{"compound": "Sc5Ir6Al", "space_group": "Immm, No. 71", "method": "HSE06", "DOS near EF (about ±0.4 eV) [states/eV per atom]": 0.099}